Computed values

## polar o-Hf₀.₅Zr₀.₅O₂ co-doped with cation-site V (6.25%) and anion-site N (3.12%), stress-free, one quasi-random Hf15Zr15V2O62N2 cell
DFT-HSE06 results
mean static dielectric constant at fixed strain: 24.4
ε_aa(0) at fixed strain, a being the long axis: 20.7
static dielectric tensor component ε_22 at constant strain: 25.9
static dielectric constant along the polar c axis at fixed strain: 26.7

## polar orthorhombic (Pca21) ZrO2 with Ga on 6.25% of the cation sites and compensating vacancies on 1.56% of the O sites, (001) film at +1% biaxial strain, one quasi-random Zr30Ga2O63 cell
r2SCAN+rVV10 results
remark: not checked against measurements
mean static dielectric constant at fixed strain: 28.9
static relative permittivity ε_r along the film normal at constant strain: 35.4
mean electronic dielectric constant: 4.97
ε_aa(0) at fixed strain, a being the long axis: 21.4
static dielectric tensor component ε_22 at constant strain: 29.8
static dielectric constant along the polar c axis at fixed strain: 35.4

## O-deficient t-ZrO₂ (P42/nmc) with 3.12% of O sites vacant and uncompensated, stress-free, Zr32O62 cell
DFT-r2SCAN results
remark: the same calculation in r2SCAN+rVV10 missed its lab check
mean static dielectric constant at fixed strain: 54.3
lowest principal low-frequency permittivity at constant strain, electronic plus ionic: 18.5
intermediate principal value of the clamped static dielectric tensor: 70.5
largest eigenvalue of the static dielectric tensor at fixed strain: 73.8

## Ba-doped monoclinic HfO₂ (P21/c) with Ba on 9.38% of cation sites and charge-compensating vacancies on 4.69% of O sites, stress-free, one quasi-random Hf29Ba3O61 cell
r2SCAN+rVV10 results
mean static dielectric constant at fixed strain: 18.3
lowest principal low-frequency permittivity at constant strain, electronic plus ionic: 15.4
intermediate principal value of the clamped static dielectric tensor: 19.2
largest eigenvalue of the static dielectric tensor at fixed strain: 20.4

## Ga,F-codoped monoclinic ZrO₂ (P21/c) with Ga on 3.12% of cation sites and F on 1.56% of anion sites, stress-free, one quasi-random Zr31GaO63F cell
r2SCAN+rVV10 results
mean static dielectric constant at fixed strain: 19.4
lowest principal low-frequency permittivity at constant strain, electronic plus ionic: 16.0
intermediate principal value of the clamped static dielectric tensor: 20.6
largest eigenvalue of the static dielectric tensor at fixed strain: 21.8

## La,F-codoped monoclinic ZrO₂ (P21/c) with La on 12.5% of cation sites and F on 6.25% of anion sites, stress-free, one quasi-random Zr28La4O60F4 cell
DFT-PBEsol results
mean static dielectric constant at fixed strain: 21.5
lowest principal low-frequency permittivity at constant strain, electronic plus ionic: 19.4
intermediate principal value of the clamped static dielectric tensor: 21.2
largest eigenvalue of the static dielectric tensor at fixed strain: 23.8

## perovskite SrTiO₃:Zr (1 Zr_Ti per 4 f.u.), (110) film at 0% biaxial strain, space group P1, pseudocubic axes a ≤ b, single domain at 0 K and fixed strain
DFT (LDA) results
remark: the same calculation in r2SCAN+rVV10 missed its lab check; a very soft mode makes the permittivity uncertain normal to the film; for one orientation of the dopants; the cell is polar, so this may be a frozen ferroelectric's response; omits the quantum motion that keeps real SrTiO3 non-polar
mean zero-frequency dielectric permittivity ε(0): 106
static k value in the film thickness direction: 133
static dielectric tensor component ε_aa: 120
static relative permittivity along the b axis: 133
total (ionic + electronic) dielectric constant in the c direction: 65.2

## monoclinic ZrO₂ (P21/c), clamped to the polar phase's (011) plane at -1% biaxial strain, in its own lowest orientation
DFT-r2SCAN results
remark: not checked against measurements
mean static dielectric constant at fixed strain: 23.8
static permittivity normal to the film (at fixed strain, with its long axis at about 45° to the film's normal, its twofold axis in the film's plane and the normal within its acute angle): 20.7
mean electronic dielectric constant: 4.86
lowest principal low-frequency permittivity at constant strain, electronic plus ionic: 17.6
intermediate principal value of the clamped static dielectric tensor: 25.2
largest eigenvalue of the static dielectric tensor at fixed strain: 28.6

## perovskite BaSnO3, (001) film at 0% biaxial strain, space group I4/mcm, pseudocubic axes a ≤ b, single domain at 0 K and fixed strain
DFT-PBEsol results
remark: not checked against measurements; its symmetry isn't settled; the gap is narrow, which makes responses unsure
mean zero-frequency dielectric permittivity ε(0): 21.5
static k value in the film thickness direction: 21.7
static dielectric tensor component ε_aa: 21.0
static relative permittivity along the b axis: 21.8
total (ionic + electronic) dielectric constant in the c direction: 21.7

## ZrO₂ in the polar orthorhombic Pca2_1 structure with Mo replacing 12.5% of the cations and 6.25% of the cation sites left empty for charge compensation, stress-free, one quasi-random Zr26Mo4O64 cell
DFT (LDA) results
mean static dielectric constant at fixed strain: 29.0
ε_aa(0) at fixed strain, a being the long axis: 22.9
static dielectric tensor component ε_22 at constant strain: 31.1
static dielectric constant along the polar c axis at fixed strain: 32.9

## tetragonal (P42/nmc) HfO₂:La,F with La at a cation-site fraction of 6.25% and F at an anion-site fraction of 3.12%, stress-free, one quasi-random Hf30La2O62F2 cell
DFT-HSE06 results
remark: the same calculation in r2SCAN+rVV10 missed its lab check; the tetragonal cell is distorted, and is tetragonal only on average; linear only in small fields; functionals disagree widely
mean static dielectric constant at fixed strain: 29.2
lowest principal low-frequency permittivity at constant strain, electronic plus ionic: 17.8
intermediate principal value of the clamped static dielectric tensor: 32.2
largest eigenvalue of the static dielectric tensor at fixed strain: 37.7

## monoclinic ZrO₂ (P21/c) alloyed with In and Nb at 3.12% and 3.12% of the metal sites, respectively, stress-free, one quasi-random Zr30InNbO64 cell
DFT-PBEsol results
mean static dielectric constant at fixed strain: 21.0
lowest principal low-frequency permittivity at constant strain, electronic plus ionic: 17.1
intermediate principal value of the clamped static dielectric tensor: 21.9
largest eigenvalue of the static dielectric tensor at fixed strain: 24.0

## rutile TiO2 with 2 In for Ti and 2 interstitial Li in 8 formula units, lowest arrangement found, stress-free, space group C2, the ideal rutile cell's axes a ≤ b, single domain at 0 K and fixed strain
r2SCAN+rVV10 with PBEsol's Born charges and ε∞ results
remark: this method missed its lab check; the cell is polar, so this may be a frozen ferroelectric's response; undoped rutile TiO2 comes out much too soft
mean zero-frequency dielectric permittivity ε(0): 53.9
static dielectric tensor component ε_aa: 38.6
static relative permittivity along the b axis: 42.8
total (ionic + electronic) dielectric constant in the c direction: 80.4

## Si-doped polar orthorhombic (Pca2_1) Hf₀.₅Zr₀.₅O₂ with Si on 3.12% of the cation sites and uncompensated vacancies on 1.56% of the O sites, stress-free, one quasi-random Zr16Hf15SiO63 cell
DFT-PBEsol results
remark: not checked against measurements
mean static dielectric constant at fixed strain: 24.3
mean electronic dielectric constant: 5.46
ε_aa(0) at fixed strain, a being the long axis: 21.6
static dielectric tensor component ε_22 at constant strain: 26.3
static dielectric constant along the polar c axis at fixed strain: 25.1

## baddeleyite-type (P21/c) ZrO₂ with Si substituting 6.25% of the cations and uncompensated vacancies on 3.12% of the O sites, stress-free, one quasi-random Zr30Si2O62 cell
DFT-r2SCAN results
remark: not checked against measurements
mean static dielectric constant at fixed strain: 20.5
mean electronic dielectric constant: 5.19
lowest principal low-frequency permittivity at constant strain, electronic plus ionic: 16.7
intermediate principal value of the clamped static dielectric tensor: 20.1
largest eigenvalue of the static dielectric tensor at fixed strain: 24.7

## polar o-ZrO₂ with 6.25% of the cations replaced by Al and 1.56% of the O sites left vacant as compensation, (001) film at 0% biaxial strain, one quasi-random Zr30Al2O63 cell
DFT-r2SCAN results
remark: not checked against measurements
mean static dielectric constant at fixed strain: 29.5
static relative permittivity ε_r along the film normal at constant strain: 37.6
mean electronic dielectric constant: 4.91
ε_aa(0) at fixed strain, a being the long axis: 21.2
static dielectric tensor component ε_22 at constant strain: 29.6
static dielectric constant along the polar c axis at fixed strain: 37.6

## charge-compensated Gd/Ge co-doped polar orthorhombic ZrO₂ (Pca2_1) with Gd on 6.25% and Ge on 3.12% of cation sites and vacancies on 1.56% of O sites, stress-free, one quasi-random Zr29Gd2GeO63 cell
DFT (LDA) results
mean static dielectric constant at fixed strain: 28.0
ε_aa(0) at fixed strain, a being the long axis: 22.1
static dielectric tensor component ε_22 at constant strain: 28.1
static dielectric constant along the polar c axis at fixed strain: 33.6

## tetragonal (P42/nmc) phase of HfO₂ doped with Gd on 6.25% of cation sites, with 1.56% of the O sites vacant for charge compensation, clamped to the polar phase's (001) plane at +2% biaxial strain, in its own lowest orientation, one quasi-random Hf30Gd2O63 cell
DFT-r2SCAN results
remark: the same calculation in r2SCAN+rVV10 missed its lab check; the tetragonal cell is distorted, and is tetragonal only on average
mean static dielectric constant at fixed strain: 26.4
out-of-plane static dielectric constant (constant strain, c axis in plane): 27.5
lowest principal low-frequency permittivity at constant strain, electronic plus ionic: 17.2
intermediate principal value of the clamped static dielectric tensor: 27.0
largest eigenvalue of the static dielectric tensor at fixed strain: 35.1

## HfO₂ in the tetragonal P42/nmc phase with 6.25% anion-site N substitution and compensating vacancies on 3.12% of the O sites, stress-free, Hf32O58N4 cell
DFT-r2SCAN results
remark: the same calculation in r2SCAN+rVV10 missed its lab check; the tetragonal cell is distorted, and is tetragonal only on average
mean static dielectric constant at fixed strain: 31.4
lowest principal low-frequency permittivity at constant strain, electronic plus ionic: 20.6
intermediate principal value of the clamped static dielectric tensor: 35.8
largest eigenvalue of the static dielectric tensor at fixed strain: 37.9

## oxygen-deficient Al-doped rutile TiO₂ (2 Ti-site Al and 1 O vacancy in 16 f.u.), lowest arrangement found, (101) film clamped to the lattice of RuO2, space group P1, the ideal rutile cell's axes, single domain at 0 K and fixed strain
DFT-PBEsol results
remark: the same calculation in r2SCAN+rVV10 missed its lab check; the rutile cell can't hold a distortion that may lower it; a very soft mode makes the permittivity uncertain normal to the film; functionals disagree over twofold along one direction; for one orientation of the dopants; the cell is polar, so this may be a frozen ferroelectric's response; undoped rutile TiO2 comes out much too soft
mean zero-frequency dielectric permittivity ε(0): 323
static k value in the film thickness direction: 630
static dielectric tensor component ε_aa: 107
static relative permittivity along the b axis: 86.8
total (ionic + electronic) dielectric constant in the c direction: 770

## monoclinic (P21/c) ZrO₂ with Al on 6.25% and Sc on 6.25% of cation sites and compensating vacancies on 3.12% of O sites, stress-free, one quasi-random Zr28Al2Sc2O62 cell
DFT (LDA) results
mean static dielectric constant at fixed strain: 19.2
lowest principal low-frequency permittivity at constant strain, electronic plus ionic: 16.3
intermediate principal value of the clamped static dielectric tensor: 19.8
largest eigenvalue of the static dielectric tensor at fixed strain: 21.6

## anatase cell of 8 TiO₂ units with 1 Al and 1 V occupying Ti positions, lowest arrangement found, stress-free, space group P2, the ideal anatase cell's axes a ≤ b, single domain at 0 K and fixed strain
DFT-PBEsol results
remark: the same calculation in r2SCAN+rVV10 missed its lab check; a very soft mode makes the permittivity uncertain along one axis; functionals disagree on whether it's polar; the cell is polar, so this may be a frozen ferroelectric's response
mean zero-frequency dielectric permittivity ε(0): 92.6
static dielectric tensor component ε_aa: 120
static relative permittivity along the b axis: 120
total (ionic + electronic) dielectric constant in the c direction: 37.2

## monoclinic HfO₂ (P21/c), clamped to the polar phase's (011) plane at 0% biaxial strain, in its own lowest orientation
DFT (LDA) results
remark: not checked against measurements
mean static dielectric constant at fixed strain: 21.8
static permittivity normal to the film (at fixed strain, with its long axis at about 45° to the film's normal, its twofold axis in the film's plane and the normal within its acute angle): 18.2
mean electronic dielectric constant: 4.98
lowest principal low-frequency permittivity at constant strain, electronic plus ionic: 15.7
intermediate principal value of the clamped static dielectric tensor: 22.9
largest eigenvalue of the static dielectric tensor at fixed strain: 26.9

## perovskite CaTiO₃:Zr (3 Zr_Ti per 8 f.u.), one quasi-random cell, stress-free, space group P1, pseudocubic axes a ≤ b ≤ c, single domain at 0 K and fixed strain
r2SCAN+rVV10 with PBEsol's Born charges and ε∞ results
remark: this method missed its lab check; the cell is polar, so this may be a frozen ferroelectric's response; r2SCAN+rVV10 overestimates undoped CaTiO3's permittivity
mean zero-frequency dielectric permittivity ε(0): 70.0
static dielectric tensor component ε_aa: 81.5
static relative permittivity along the b axis: 82.0
total (ionic + electronic) dielectric constant in the c direction: 46.4